{"formula": "the transition state of the gas-phase ligand exchange SiHCl3 + SiH3N(CH3)2 → SiHCl2N(CH3)2 + SiH3Cl", "case": "singlet path", "xc": "ωB97X-D3(BJ)", "Si-Cl distance (breaking bond) [Å]": 2.54, "Si-Cl Mayer bond order (breaking bond)": 0.43, "Si-N distance (breaking bond) [Å]": 1.98, "Si-N Mayer bond order (breaking bond)": 0.66, "Si-N distance (forming bond) [Å]": 1.83, "Si-N Mayer bond order (forming bond)": 0.84}
{"formula": "GaN", "case": "N_i, charge +2, spin 1/2, about C1 symmetry, nucleus: N with 4 Ga at 1.88 to 1.96 Å, 3.69 Å from the atom with the most spin", "xc": "DFT-HSE06", "isotropic ¹⁴N hyperfine coupling a [MHz]": 5.29, "axial ¹⁴N hyperfine coupling b (A∥ = a + 2b) [MHz]": 1.41, "quadrupole coupling eQVzz/h of ¹⁴N [MHz]": 0.59, "field-gradient asymmetry η": 0.66, "net spin on the atom (in its Voronoi cell) [electrons]": 0.025, "net s spin on the atom (in its PAW sphere) [electrons]": 0.002}